Simulation summary

compound, symmetry, theory, directionally averaged hole effective mass (harmonic mean) [m_0]
CaCdAsH, "P63mc, hexagonal", DFT-LDA, 0.371